[r2SCAN] CaAg2F8 [I422]: largest thickness-shear coupling k² = 0.0 %, maximum effective transverse piezoelectric coefficient e31,f = 0.03 C m⁻², maximum harvesting FOM (e31,f)²/(ε_0ε_r) = 0.03 GPa
[r2SCAN] Cu1 In1 S4 Si1 [I-4]: largest thickness-shear coupling k² = 2.7 %, maximum effective transverse piezoelectric coefficient e31,f = 0.35 C m⁻², maximum harvesting FOM (e31,f)²/(ε_0ε_r) = 1.4 GPa